First-principles data

HfZrNi₄Al₂ intermetallic in P-6m2, No. 187; r2SCAN meta-GGA; interband contribution to ε_2 at 3 eV 15; interband contribution to ε_2 at 5 eV 9.2
Zr3TiRh2 in P4mm; r2SCAN meta-GGA; interband contribution to ε_2 at 0.5 eV 91; interband contribution to ε_2 at 0.75 eV 55; interband contribution to ε_2 at 1 eV 33; interband contribution to ε_2 at 1.25 eV 33; interband contribution to ε_2 at 1.5 eV 32; interband contribution to ε_2 at 2 eV 30
Sr3Ca12Al in P4/mmm; r2SCAN meta-GGA; interband contribution to ε_2 at 3 eV 2.9; interband contribution to ε_2 at 5 eV 2.6
Ti₃Ir₃Ge₂Si in P-62m, No. 189; r2SCAN meta-GGA; interband contribution to ε_2 at 0.5 eV 51; interband contribution to ε_2 at 0.75 eV 36; interband contribution to ε_2 at 1 eV 25; interband contribution to ε_2 at 1.25 eV 25; interband contribution to ε_2 at 1.5 eV 24; interband contribution to ε_2 at 2 eV 24
Ti5Mn4Ag in P4/mmm; r2SCAN meta-GGA; interband contribution to ε_2 at 0.5 eV 69; interband contribution to ε_2 at 0.75 eV 53; interband contribution to ε_2 at 1 eV 37; interband contribution to ε_2 at 1.25 eV 29; interband contribution to ε_2 at 1.5 eV 24; interband contribution to ε_2 at 2 eV 24
Mg₄PtAu₃ intermetallic in P4/mmm, No. 123; r2SCAN meta-GGA; interband contribution to ε_2 at 0.5 eV 97; interband contribution to ε_2 at 0.75 eV 45; interband contribution to ε_2 at 1 eV 36; interband contribution to ε_2 at 1.25 eV 28; interband contribution to ε_2 at 1.5 eV 24; interband contribution to ε_2 at 2 eV 12
zirconium sulfide Zr₉S₂ in I4₁/amd, No. 141; r2SCAN meta-GGA; interband contribution to ε_2 at 3 eV 15; interband contribution to ε_2 at 5 eV 8.5
Ag₅Se₂F₂ in C2/m, No. 12; r2SCAN meta-GGA; interband contribution to ε_2 at 0.5 eV 19; interband contribution to ε_2 at 0.75 eV 8.4; interband contribution to ε_2 at 1 eV 4.6; interband contribution to ε_2 at 1.25 eV 2.1; interband contribution to ε_2 at 1.5 eV 2.5; interband contribution to ε_2 at 2 eV 2.7
silver lead oxide Ag₅Pb₂O₆ in P-31m, No. 162; r2SCAN meta-GGA; interband contribution to ε_2 at 0.5 eV 0.00; interband contribution to ε_2 at 0.75 eV 0.01; interband contribution to ε_2 at 1 eV 0.11; interband contribution to ε_2 at 1.25 eV 1.3; interband contribution to ε_2 at 1.5 eV 1.6; interband contribution to ε_2 at 2 eV 3.0
nickel zinc germanide Ni₂ZnGe in P4/mmm, No. 123; r2SCAN meta-GGA; interband contribution to ε_2 at 3 eV 6.6; interband contribution to ε_2 at 5 eV 10
Sc3PdPt2Ga3 in P-62m; r2SCAN meta-GGA; interband contribution to ε_2 at 0.5 eV 22; interband contribution to ε_2 at 0.75 eV 24; interband contribution to ε_2 at 1 eV 19; interband contribution to ε_2 at 1.25 eV 26; interband contribution to ε_2 at 1.5 eV 23; interband contribution to ε_2 at 2 eV 25
Sc₃MgPt₄ intermetallic in P4/mmm, No. 123; r2SCAN meta-GGA; interband contribution to ε_2 at 0.5 eV 46; interband contribution to ε_2 at 0.75 eV 26; interband contribution to ε_2 at 1 eV 14; interband contribution to ε_2 at 1.25 eV 7.2; interband contribution to ε_2 at 1.5 eV 6.1; interband contribution to ε_2 at 2 eV 5.0
Ti₁₀GeSb₆ in P-31m, No. 162; r2SCAN meta-GGA; interband contribution to ε_2 at 0.5 eV 67; interband contribution to ε_2 at 0.75 eV 48; interband contribution to ε_2 at 1 eV 42; interband contribution to ε_2 at 1.25 eV 29; interband contribution to ε_2 at 1.5 eV 23; interband contribution to ε_2 at 2 eV 16
Ru5Ir in P-62m; r2SCAN meta-GGA; interband contribution to ε_2 at 0.5 eV 51; interband contribution to ε_2 at 0.75 eV 43; interband contribution to ε_2 at 1 eV 41; interband contribution to ε_2 at 1.25 eV 33; interband contribution to ε_2 at 1.5 eV 38; interband contribution to ε_2 at 2 eV 56
MgGa₃Al₂ intermetallic in Cmmm, No. 65; r2SCAN meta-GGA; interband contribution to ε_2 at 0.5 eV 150; interband contribution to ε_2 at 0.75 eV 72; interband contribution to ε_2 at 1 eV 61; interband contribution to ε_2 at 1.25 eV 51; interband contribution to ε_2 at 1.5 eV 37; interband contribution to ε_2 at 2 eV 29
hafnium zirconium aluminum antimonide Hf₃Zr₃AlSb₂ in P-62m, No. 189; r2SCAN meta-GGA; interband contribution to ε_2 at 0.5 eV 30; interband contribution to ε_2 at 0.75 eV 35; interband contribution to ε_2 at 1 eV 33; interband contribution to ε_2 at 1.25 eV 31; interband contribution to ε_2 at 1.5 eV 29; interband contribution to ε_2 at 2 eV 22
ZrNb₂Al intermetallic in Cmcm, No. 63; r2SCAN meta-GGA; interband contribution to ε_2 at 0.5 eV 99; interband contribution to ε_2 at 0.75 eV 61; interband contribution to ε_2 at 1 eV 36; interband contribution to ε_2 at 1.25 eV 33; interband contribution to ε_2 at 1.5 eV 27; interband contribution to ε_2 at 2 eV 20
Sc4CuZn2Al in R-3m; r2SCAN meta-GGA; interband contribution to ε_2 at 3 eV 12; interband contribution to ε_2 at 5 eV 8.5
cobalt nickel indium carbide CoNi₂InC in P4/mmm, No. 123; r2SCAN meta-GGA; interband contribution to ε_2 at 0.5 eV 13; interband contribution to ε_2 at 0.75 eV 26; interband contribution to ε_2 at 1 eV 27; interband contribution to ε_2 at 1.25 eV 24; interband contribution to ε_2 at 1.5 eV 19; interband contribution to ε_2 at 2 eV 14
Ta4RuC2 in Cmcm; r2SCAN meta-GGA; interband contribution to ε_2 at 0.5 eV 59; interband contribution to ε_2 at 0.75 eV 49; interband contribution to ε_2 at 1 eV 40; interband contribution to ε_2 at 1.25 eV 31; interband contribution to ε_2 at 1.5 eV 26; interband contribution to ε_2 at 2 eV 22
BaSnTe₂F in P4/nmm, No. 129; r2SCAN+rVV10; interband contribution to ε_2 at 3 eV 8.3; interband contribution to ε_2 at 5 eV 5.1
magnesium indium nitride Mg₂InN in P6₃/mmc, No. 194; r2SCAN meta-GGA; interband contribution to ε_2 at 0.5 eV 121; interband contribution to ε_2 at 0.75 eV 25; interband contribution to ε_2 at 1 eV 22; interband contribution to ε_2 at 1.25 eV 16; interband contribution to ε_2 at 1.5 eV 7.7; interband contribution to ε_2 at 2 eV 3.3
scandium ruthenium rhodium germanide Sc₃RuRh₂Ge₃ in Amm2, No. 38; r2SCAN meta-GGA; interband contribution to ε_2 at 0.5 eV 9.8; interband contribution to ε_2 at 0.75 eV 17; interband contribution to ε_2 at 1 eV 23; interband contribution to ε_2 at 1.25 eV 25; interband contribution to ε_2 at 1.5 eV 19; interband contribution to ε_2 at 2 eV 13
Ca₅AgAl₂ intermetallic in I4/mcm, No. 140; r2SCAN meta-GGA; interband contribution to ε_2 at 3 eV 2.0; interband contribution to ε_2 at 5 eV 4.1